Simulation summary

Task: estimate the LDA result for the (11-20) face of lead tin cadmium sulfide (Pb₂SnCd₂S₅) (R3m, No. 160) (6.0 Å film).
Answer: ionisation energy 4.9 eV

Q: What does PBE+D3(BJ) give for the (11-20) face of cadmium mercury telluride (CdHgTe₂) (P3m1, No. 156) (4.6 Å film)?
A: The electron affinity χ is 3.0 eV.

Q: What does LDA give for the (0 0 1) face of osmium dioxide (OsO₂) (P4₂/mnm, No. 136) (9.6 Å film)?
A: The electronic DOS in a window of about ±0.2 eV centered on the Fermi energy is 0.391 states/eV per atom.

Task: estimate the r²SCAN result for 3C-SiC (F-43m) (remark: doubtful: it includes the strain energy of another functional's geometry).
Answer: enthalpy of formation -0.3 eV atom⁻¹
When it is measured, the formation enthalpy is -65.3 kJ/mol (cubic, beta, 298.15 K).

Q: What does r²SCAN give for the (100) surface of GaAlAs2 (Pmn21) (10.1 Å film)?
A: The surface energy γ is 0.8 J/m^2.

Q: What does GGA-PBEsol give for the (11-20) face of zirconium molybdenum phosphide (ZrMoP₂) (P-6m2, No. 187) (9.9 Å film)?
A: The electronic DOS in a window of about ±0.2 eV centered on the Fermi energy is 0.617 states/eV per atom.

Q: What does LDA give for the (11-20) surface of Ti2NCl (P-6m2) (9.0 Å film) (remark: doubtful: it includes the strain energy of another functional's geometry)?
A: The surface energy γ is 1.5 J/m^2.

Q: What does GGA-PBEsol give for the (1 1 0) face of cadmium selenide (CdSe) (Fm-3m, No. 225) (8.0 Å film)?
A: The surface energy γ is 0.5 J/m^2.

Task: estimate the GGA-PBEsol result for Fe substituting for Pt in A15 Nb3Pt (Pm-3n) (25% Fe).
Answer: a-axis lattice constant 5.103 Å, mean distance between the dopant and its 12 nearest neighbours 2.801 Å and volume change per atom -1.375 %

Q: What does GGA-PBEsol give for a neutral vacancy on the P sublattice (site 2 of 3) in In₄AlP₃Sb₂ (Cm, No. 8) (30-atom cell)?
A: The mean radial displacement of the defect's first coordination shell (positive outward) is -0.421 Å and the largest displacement of a host atom is 0.651 Å.

Q: What does GGA-PBEsol give for In₄As₂PSb (P-42m, No. 111)?
A: The speed of sound (longitudinal, polycrystalline) is 3.996 km s⁻¹, the speed of sound (shear waves, polycrystal) is 2.135 km s⁻¹ and the θD from the mean sound velocity is 231.0 K.

Q: What does GGA-PBE give for rutile VO2 (P42/mnm) (remark: doubtful: it includes the strain energy of another functional's geometry)?
A: The enthalpy of formation is -2.3 eV atom⁻¹.
Experiment gives it a formation enthalpy of -713 kJ/mol (tetragonal).

Task: estimate the PBE+D3(BJ) result for the (11-20) Ga₂AlB₂P₅ surface (R3m, No. 160) (3.6 Å film).
Answer: calculated bandgap energy 1.4 eV

Task: estimate the rev-vdW-DF2 result for a sheet of 3R-molybdenum ditelluride (2 layers).
Answer: cleavage energy Ecl 0.4 J/m^2

Task: estimate the PBE+D3(BJ) result for the (110) surface of zinc-blende GaN (F-43m) (11.1 Å film).
Answer: ionisation energy 5.7 eV
When GaN (P63mc) is measured, the ionisation energy is 7.5 eV (p-type; sum of electron affinity and band gap).

Q: What does MACE-MPA-0 (machine-learned potential) give for the (1 0 0) GeSiO₄ surface (Cmmm, No. 65) (12.1 Å film)?
A: The surface energy γ is 1.1 J/m^2.